{"formula": "non-polar orthorhombic (Pbcn) HfO2 with La on 6.25% of the cation sites and compensating vacancies on 1.56% of the O sites", "case": "clamped to the polar phase's (111) plane at +1% biaxial strain, in its own lowest orientation, one quasi-random Hf30La2O63 cell", "xc": "HSE06 on r²SCAN+rVV10 geometries", "remark": "not checked against measurements", "energy relative to the polar orthorhombic Pca2_1 film [meV per formula unit]": 29.3}
{"formula": "otherwise unpassivated AlAs(110) surface", "case": "reaction H2(g) + Cl* → H* + HCl(g) (exchange with a surface group; the molecule's H atom bonds to the surface group's Cl atom, and the rest of the molecule stays on the surface) at a surface Al atom, co-adsorbed H on an adjacent As, slab supercell with 1.36 nm² surface area per side", "xc": "r²SCAN+rVV10", "remark": "the saddle covers only part of the step", "q_B(reacting Al, TS) [e]": 2.02, "q_B(reacting Cl, TS) [e]": -0.86}
{"formula": "platinum diselenide (PtSe₂)", "sg": "No. 164", "case": "cleavage fracture on (0001) planes, 1T polytype, cleaved between atomic planes 2.70 Å apart, Se-terminated on both sides", "xc": "r²SCAN+rVV10", "traction at a rigid opening displacement of 0.15 Å [GPa]": 0.57, "traction at a rigid opening displacement of 0.3 Å [GPa]": 0.96, "traction at a rigid opening displacement of 0.45 Å [GPa]": 1.24, "traction at a rigid opening displacement of 0.6 Å [GPa]": 1.42, "traction at a rigid opening displacement of 0.8 Å [GPa]": 1.53, "traction at a rigid opening displacement of 0.9 Å [GPa]": 1.54}
{"formula": "monoclinic hafnium oxide", "sg": "No. 14", "case": "P substituting for O (PO), threefold-coordinated O site, charge state -1, P displaced off the lattice site, phonon–free-carrier scattering omitted, 1×10^20 defects per cm³, at 300 K, within the RTA", "xc": "r²SCAN + T-matrix and Boltzmann transport", "remark": "this method missed its lab check on dopants that give free carriers; the defect's scattering is probably a little low; the host's anharmonic force constants fit less well than usual", "cut-off frequency below which phonon modes account for 50% of the lattice heat conduction [THz]": 2.1, "phonon MFP at 50% thermal conductivity accumulation [nm]": 35}
{"formula": "clean C54-TiSi₂(001)", "case": "C atom (bonded to H, 2 C and Ru, and to Ti of the surface) of intact adsorbed RuCp2, θ = 0.64 nm⁻²", "xc": "r²SCAN ΔSCF on r²SCAN+rVV10 geometries", "remark": "its lab check passed, but had no case like this; the thin slab distorts; the surface is metastable, as it has a lower form; partly dissociated, with a bond stretched by over 18%; a bond of the surface opens", "BE(C 1s) relative to the Fermi edge with single-line experimental calibration [eV]": 284.40}
{"formula": "F diffusion along the Σ11 (113)[1-10] symmetric tilt grain boundary in bcc Mo", "xc": "RPBE", "remark": "the same calculation in r2SCAN missed its lab check", "interstitial F migration energy along [1-10] [eV]": 0.32, "interstitial F migration energy along [33-2] [eV]": 2.33}
{"formula": "bare β-Si3N4(0001)", "case": "Zr atom (bonded to 4 N, and to 3 N of the surface) of intact adsorbed Zr(NEtMe)4, coverage 0.67 per nm²", "xc": "r²SCAN ΔSCF on r²SCAN+rVV10 geometries", "remark": "its lab check passed, but had no case like this; the surface is metastable, as it has a lower form; partly dissociated, with a bond stretched by over 18%; its calibration, in a metal, may not carry over; less sure for a transition metal in a compound", "BE(Zr 3d5/2) relative to E_vac of the surface prior to adsorption (single-line experimental calibration) [eV]": 187.11}
{"formula": "HfN", "sg": "Fm-3m", "case": "(111) surface, 15.7 Å slab, relaxed in the 1×1 cell, cut between atomic planes 1.31 Å apart, with N outermost on one side and Hf on the other, on the side cut with Hf outermost, for the outermost Hf atom", "xc": "r²SCAN", "remark": "r2SCAN probably overstates the clean faces' magnetism", "outward displacement from the ideal bulk position [Å]": 0.00, "lateral atomic relaxation from the bulk-truncated position [Å]": 0.00, "Bader effective charge Q [e]": 0.93, "closest Hf-N contact [Å]": 2.267, "atomic magnetic moment [Bohr magnetons]": 0.31}
{"formula": "Cl-doped wurtzite CdSe (P6₃mc) with Cl on 1.39% of the Se sites (2.4×10²⁰ cm⁻³)", "case": "non-SOC calculation, ordered array of charge-neutral dopants, undoped r2SCAN+rVV10 cell parameters", "xc": "LAK on r²SCAN geometries", "remark": "not checked against measurements", "E_F − E_CBM [eV]": 0.727}
{"formula": "Ge_1 on Ag(100)", "xc": "transition-state theory on RPBE with r²SCAN+rVV10's prefactor", "remark": "the same calculation in r2SCAN+rVV10 missed its lab check on barriers; the prefactor is assumed, and may be tenfold off", "exchange frequency per pathway with a surface atom at 25 °C [s⁻¹]": 350000, "exchange frequency per pathway with a surface atom at 100 °C [s⁻¹]": 8.8e+06, "exchange frequency per pathway with a surface atom at 250 °C [s⁻¹]": 3.4e+08, "exchange frequency per pathway with a surface atom at 400 °C [s⁻¹]": 2.6e+09}
{"formula": "bare W(110)", "case": "one impact of a neutral 75 eV Ar atom, incident along the normal, on a line that passes 0.87 Å from W at the top and 0.84 Å from W 2.1 Å below the top, slab at 0 K, depths below the host's highest atom, negative above it", "xc": "r²SCAN molecular dynamics", "remark": "one trajectory, not a mean", "ΔE_pot at 19.4 fs [eV]": 39.91, "ΔE_pot at 23.3 fs [eV]": 18.54, "ΔE_pot at 36.4 fs [eV]": 24.77, "ΔE_pot at 49.6 fs [eV]": 17.94, "ΔE_pot at 61.5 fs [eV]": 23.16, "ΔE_pot at 73.3 fs [eV]": 24.00}
{"formula": "the second intermediate in the aqueous cleavage of the Si-Si bond of SiF3-SiH3 (a cluster model of silicon) by F⁻ with NH4⁺", "case": "3 further explicit waters, etchant at 1 mol/L, its parts already together, associative path; at this point: adduct", "xc": "ωB97M-V/SMD//B3LYP-D4", "Si(central)–Si(leaving) Wiberg index": 0.84, "q_IAO(central Si) [e]": 1.68, "q_IAO(leaving Si) [e]": 0.22, "Si-O Wiberg bond order (new bond)": 0.31}
{"formula": "wurtzite Al₀.₆₇Sc₀.₃₃N(0001) film sandwiched between two Pt(111) electrodes under short-circuit boundary conditions", "case": "8 cation planes thick, ordered alloy with zigzag chains of the rarer cation, fcc Pt strained to fit the film, abrupt single-domain model, polarized from bottom to top, with one added N atom in the layer of cation plane 5 from the bottom, one per 55 Å², neutral cell", "xc": "spin-polarized r²SCAN+rVV10 on geometries relaxed without spin", "remark": "not checked against measurements", "ΔE_f(added N), N₂ reference at 0 K, uncorrected [eV]": 3.11}
{"formula": "gaseous Si(NMe2)2(OiPr)", "case": "name: bis(dimethylamido)(isopropoxo)silicon", "xc": "G0W0@ωB97X-D3(BJ)//ωB97X-D3(BJ)", "remark": "not checked against measurements", "IE of occupied level 1, numbered from the top with degenerate levels merged [eV]": 7.1, "IE of occupied level 2, numbered from the top with degenerate levels merged [eV]": 8.6, "IE of occupied level 3, numbered from the top with degenerate levels merged [eV]": 9.2, "IE of occupied level 4, numbered from the top with degenerate levels merged [eV]": 10.7, "IE of occupied level 5, numbered from the top with degenerate levels merged [eV]": 11.1, "IE of occupied level 6, numbered from the top with degenerate levels merged [eV]": 12.2}
{"formula": "reaction of adsorbed RuF₅ with adsorbed Al to give adsorbed RuF₄ and adsorbed AlF on Ru(0001) pre-covered with 13.8 Al atoms per nm²", "case": "lateral cell area: 1.02 nm²", "xc": "harmonic transition-state theory on rev-vdW-DF2", "remark": "this method missed its lab check on clean surfaces' barriers; an adsorbed state may be short-lived; it may split as it lands; the surface itself rearranges; the barrier may be too high, as the path starts above the reactants' lowest state; may be too fast, as any rise to the separated fragments isn't counted; further bonds break past the saddle", "log10 k_fwd (s⁻¹ per site, unit coverages) at 200 °C": -0.5, "log10 k_fwd (s⁻¹ per site, unit coverages) at 300 °C": 1.9, "log10 k_fwd (s⁻¹ per site, unit coverages) at 400 °C": 3.6}
{"formula": "aqueous cleavage of the Si-P bond of SiF3-PH2 (a cluster model of phosphorus-doped silicon) by HF", "case": "3 additional explicit H₂O, etchant at 1 mol L⁻¹, associative reaction path", "xc": "ωB97M-V/SMD//B3LYP-D4", "remark": "this method missed its lab check", "E_elec(RC) rel. to isolated reactants [kJ/mol]": -18.8, "electronic energy ΔE of transition state 1 (2 hydrogen transfers and Si–F bond formation) referenced to the free reactants [kJ/mol]": -14.8, "electronic energy change from the separated reactants to the first intermediate (adduct) [kJ/mol]": -54.8, "electronic energy of the second transition state (2 hydrogen transfers) with respect to the isolated reactants [kJ/mol]": -9.3, "relative electronic energy of the second intermediate (adduct, separated reactants set to zero) [kJ/mol]": -62.7, "electronic energy at the third saddle point (forming Si···O bond) with the separated reactants taken as zero [kJ/mol]": -57.9}
{"formula": "amorphous In-Ga-Zn oxide (In:Ga:Zn = 2:1:2)", "case": "O atom (bonded to 2 In and 1 Zn; 3.34 Å from the defect) at an O vacancy (charge +2; the missing O was bonded to 3 In; nearest metals In at 2.3 Å, In at 2.4 Å, In at 2.5 Å, Zn at 3.2 Å and In at 3.4 Å)", "xc": "HSE06 on r²SCAN geometries", "remark": "such values missed their lab check; a learned potential made the glass; includes a lasting rearrangement of the glass", "C_Q(¹⁷O) [MHz]": 4.63}
{"formula": "fluorine-terminated bixbyite-type In₂O₃(111) with a F surface density of 3.4 nm⁻²", "case": "ligand transfer F* + Al(CH3)3 → CH3* + AlF(CH3)2, which hands CH3 to a top In atom (originally bonded to 3 O and 3 F; already with 2 CH3 in place of as many F; already 2.7 Å from its original site), A = 1.78 nm² per surface cell", "xc": "transition-state theory on ωB97M-V//r²SCAN+rVV10", "remark": "r2SCAN+rVV10 missed its lab check on barriers; a higher saddle may lie on the way; the products lie above the transition state; the reagent may bind far more strongly at the surface's O", "log10 of the rate constant (s⁻¹) from the adsorbed state at 150 °C": 2.5, "log10 of the rate constant (s⁻¹) from the adsorbed state at 250 °C": 4.5, "log10 of the rate constant (s⁻¹) from the adsorbed state at 350 °C": 5.8}
{"formula": "dielectric stack of HfO₂ on nitrided SiO₂ on the (001) surface of silicon", "case": "Hf atom (bonded to 5 O at 1.97 to 2.29 Å and 1 N at 2.25 Å; 2.1 Å into the amorphous HfO2 from the SiO2/HfO2 interface nearest the channel's upper face) in a stack", "xc": "r²SCAN ΔSCF on HSE06 geometries", "remark": "atoms' shifts narrowly missed their lab check; one small model of the interface; a final state kept from drawing electrons into an empty level; the frozen core made Hf's shifts 21% too large in test molecules", "core-level shift (CLS) of Hf 4f from its mean binding energy at interior sites of the amorphous HfO₂ [eV]": -0.51}
{"formula": "amorphous In-Ga-Zn oxide (In:Ga:Zn = 1:1:2)", "case": "O atom (neighbours Zn at 1.86 Å (which has 3 O), Ga at 1.87 Å (4 O), Ga at 1.89 Å (4 O); 3.33 Å from the defect) at an O vacancy (charge +2; the missing O was bonded to 2 In and 1 Ga; nearest metals In at 2.3 Å, In at 2.3 Å, Ga at 3.2 Å, Ga at 3.3 Å and Ga at 3.3 Å), 1 eV broadening, energy scale calibrated to ZnO's measured peak", "xc": "r²SCAN with a full core hole", "remark": "not checked against measurements; a learned potential made the glass; includes a lasting rearrangement of the glass", "O K-edge XAS peak cross-section (1st of 4 peaks) [Mb]": 1.02, "O K-edge XAS peak cross-section (peak 2 of 4) [Mb]": 0.79, "oxygen K-edge X-ray absorption cross section at peak 3 of 4 [Mb]": 0.44, "O K-edge absorption cross section at the 4th of 4 peaks [Mb]": 0.40}
{"formula": "N diffusion along the Σ11 (113)[1-10] symmetric tilt grain boundary in fcc Cu", "xc": "RPBE", "remark": "the same calculation in r2SCAN missed its lab check", "substitutional nitrogen energy relative to the most stable nitrogen state there [eV]": 0.63, "E(N_i) − E(most stable N state there) [eV]": 0.00}
{"formula": "bare α-Al2O3(0001)", "case": "reaction SiCl4 → SiCl3* + Cl* (dissociative adsorption), lateral cell size 1.37 nm²", "xc": "r²SCAN+rVV10", "slab HOMO energy vs. vacuum before reaction [eV]": -6.70, "slab LUMO energy relative to vacuum before the reaction step [eV]": -1.34, "change in outward dipole moment per cell from the initial surface to the transition state [e Å]": 0.03}
{"formula": "oxidative addition (OA) saddle point of the gas-phase reaction IrH(PF₃)₃ + Si₂H₆ → IrH(SiH₃)₂(PF₃)₃", "case": "on the S = 0 spin surface", "xc": "ωB97X-D3(BJ)", "d(Si–Si) of the breaking bond [Å]": 2.37, "Mayer BO (Si-Si, breaking)": 0.90, "TS Ir-Si distance (shorter forming bond) [Å]": 3.02, "TS Mayer bond order, shorter forming Ir–Si bond": 0.16, "iridium–silicon distance in the longer forming bond [Å]": 3.08, "Ir-Si MBO at the longer forming bond": 0.11}
{"formula": "[Ce(C₆H₄O₂)(H₂O)₆]^+ + C₆H₄O₂^2- = [Ce(C₆H₄O₂)₂(H₂O)₄]^- + 2 H₂O (aqueous)", "case": "ligand, in any protonation state: catecholate", "xc": "PBE0-D3(BJ)/SMD//B3LYP-D4 with 12 explicit outer waters", "remark": "the same calculation in ωB97M-V/SMD missed its lab check; the method's mean absolute error on like measurements is 3.3 log units", "log10 of the association constant at 25 °C": 7.8}